Computed values

gaseous CdBr (name: cadmium monobromide) was studied in binary-encounter-Bethe (BEB) theory on G0W0 levels//ωB97X-D3(BJ) (remark: not checked against measurements), where its electron-impact TICS at 70 eV equals 9.48 Å², its electron-impact TICS at 100 eV equals 9.00 Å², its electron-impact TICS at 200 eV equals 7.06 Å², its electron-impact TICS at 500 eV equals 4.20 Å² and its electron-impact TICS at 1000 eV equals 2.57 Å².

monoclinic β-Ga2O3 (C2/m) with 8.33% of the Ga atoms replaced by Re (3.2×10²¹ cm⁻³) (periodically repeated neutral dopants, site with 6 O neighbors, r2SCAN lattice constants of the pristine host, no SOC) was studied in LAK on r2SCAN geometries (remark: the same calculation in HSE06 missed its lab check; dopant states pin the Fermi level, so the carrier count is an estimate), where its ΔEBM (pristine host, rigid-band model, equal electron density) equals 0.557 eV, its m*_opt (undoped host, rigid bands, same electron concentration) equals 0.350 m_e and its unscreened plasmon energy of the undoped host at matched electron density in the rigid-band approximation (RBA) equals 1.12 eV.

P42/nmc ZrO2 containing 3.12 cation% Mg, compensating O vacancies on 1.56% and further uncompensated O vacancies on 3.12% of the O sites (fully relaxed, single Zr31MgO61 SQS) was studied in r2SCAN+rVV10 (remark: this method missed its lab check), where its mean static k value at fixed strain equals 47.3, its ε_min^S (static, smallest principal value) equals 19.9, its median principal value of the static relative permittivity tensor, constant strain equals 58.0 and its highest principal static relative permittivity at constant strain equals 64.1.

Within DD-r2SCAN, Ag on Zn's site next to interstitial H in zinc-blende ZnS [F-43m] (in its lowest form at each charge) (remark: the pair may not be bound; not checked against measurements) is found to have a lowest eigenvalue of the elastic dipole tensor in charge state -2, with the Fermi level at the VBM (positive for lattice expansion) of 5.0 eV, a middle of the three eigenvalues of the elastic dipole P, charge state q = -2, Fermi level pinned at the VBM, P > 0 for expansion of 6.4 eV and an elastic dipole tensor, max. principal value (q = -2, EF at VBM, > 0 for expansion) of 7.9 eV.

A defect pair of Sc substituting for Si and interstitial C in 4H-CSi (4H polytype, charge -2, spin 1/2, on the quasi-cubic site of Si, about Cs symmetry, nucleus: C with 4 Si at 1.85 to 1.90 Å, 2.89 Å from the atom with the most spin, mean of 2 alike) was studied in HSE06, where its smallest-magnitude principal value of the ¹³C hyperfine tensor equals 8.72 MHz, its middle principal component of the carbon-13 HFC tensor (ordered by magnitude) equals 8.86 MHz, its principal ¹³C hyperfine coupling constant of largest magnitude equals 12.3 MHz and its part of the ¹³C hyperfine constant a_iso due to core-electron spin polarization equals -0.82 MHz.

the gas-phase dissociation W(C2Me2)(CO)5 → W(C2Me2)(CO)4 + CO (C2Me2: 2-butyne) was studied in ωB97M-V//ωB97X-D3(BJ) (remark: not checked against measurements), where its bond dissociation energy D_0 equals 0.67 eV.

Within HSE06//r2SCAN+rVV10, the removal of one surface atom as NH3(g) on GaN(10-10) with all top-layer Ga capped by one F and all top-layer N by one H, plus 1.0 adsorbed HF per nm² (0.99 nm² surface cell) (remark: not checked against measurements; an upper bound) is found to have a lowest removal energy found among the sites, with any ligands supplied by the surface of 2.58 eV.

A defect pair of Si substituting for Zr and Sr substituting for Zr in baddeleyite (O2Zr) (charge -1, spin 1/2, about C1 symmetry, nucleus: Zr with 7 O at 2.07 to 2.28 Å, 2.17 Å from the atom with the most spin) was studied in HSE06 (remark: this charge is never the stable one; the isotropic part lacks core polarization), where its b(⁹¹Zr) (axial hf coupling, A∥ = a + 2b) equals -1.55 MHz.

A Ge atom (bonded to 3 Si at 2.38 to 2.48 Å; 0.0 Å from the defect's centre; 0.4 Å into the Si0.75Ge0.25 from the interface) at a Ge dangling bond (backed by three Si) (charge -1; 0.4 Å into the Si0.75Ge0.25 from the interface) in a stack of SiO2/relaxed Si0.75Ge0.25(001) was studied in r2SCAN ΔSCF on HSE06 geometries (remark: atoms' shifts narrowly missed their lab check; one small model of the interface; the alloy is an ordered stand-in), where its Ge 2p XPS chemical shift relative to the average binding energy inside defect-free Si0.75Ge0.25 equals -1.30 eV.

Within r2SCAN+rVV10, a single Ga adatom on monolayer 1T-PtSe2 (remark: may depend on the cell and k-mesh) is found to have a shortest distance to an Se atom at the transition state of the lowest-barrier hop of 2.76 Å, a zTS − z_top(clean) for the lowest-barrier hop of 2.05 Å, a q_Bader at the saddle point of the easiest hop of 0.53 e and an absolute value of the Hirshfeld-projected spin moment on the adatom, easiest-hop TS of 0.09 μ_B.

Within DD-RSH-CAM, Au substituting for Zr in tetragonal O4SiZr [I4_1/amd] (remark: a further charge may be stable) is found to have a q_min (lowest stable charge state) of -3 e.

Within harmonic transition-state theory on r2SCAN+rVV10//rev-vdW-DF2, the reaction Ru(C6H6)(chd)* → Ru(C6H6)* + chd* on Al-terminated RuAl(100) precovered with 22.3 Ru per nm² (1.61 nm² cell, chd: 1,3-cyclohexadiene) (remark: the same calculation in rev-vdW-DF2 missed its lab check on clean surfaces' barriers; the search may have missed a lower arrangement of the layer; no saddle, and the path may rise further; may be too fast, as any rise to the separated fragments isn't counted) is found to have a log10 of the fraction of gas-phase collisions with the surface that lead to reaction at 300 °C of 0.0.